{"compound": "a-InGaZnO4", "system": "O atom (neighbours Ga at 1.91 Å (which has 5 O), In at 2.11 Å (5 O), In at 2.15 Å (6 O); 2.41 Å from the defect) at an O vacancy (charge 0; the missing O was bonded to 1 In and 3 Ga; nearest metals Ga at 1.8 Å, Ga at 2.3 Å, Ga at 2.3 Å, In at 2.4 Å and Ga at 3.6 Å), broadening of 1 eV, energy axis shifted so the ZnO peak matches experiment", "method": "r2SCAN with half a core hole", "remark": "such values missed their lab check; a learned potential made the glass; it may ionize in a larger cell", "O K-edge onset energy (σ = 0.25 Mb) [eV]": 531.20, "O K-edge XAS intensity-weighted average energy (IWAE, 528–548 eV) [eV]": 538.48, "energy of the 1st of 5 peaks in the oxygen K-edge X-ray absorption spectrum [eV]": 533.4, "O K-edge absorption peak energy (2nd of 5 peaks) [eV]": 535.7, "hν at O K-edge XAS peak 3 of 5 [eV]": 538.3, "photon energy of the 4th of 5 absorption maxima at the oxygen K edge [eV]": 540.9}